non-crystalline HfO₂ with 6.7 surface OH groups per square nanometer, reaction Hf(NO3)4 → Hf(NO3)3* + NO3* at a full inhibitor layer of butanethiol (bound by BuSH + OH* → C4H9S* + H2O; 3.3 per nm²), less one molecule per cell,, 1.19 nm² supercell by ωB97M-V//r²SCAN+rVV10 (remark: not checked against measurements; in the adsorbed product the ligand only bridges to the surface; one patch of a glass that a learned potential made) => reaction energy (from the separated reactants to the adsorbed products) -1.46 eV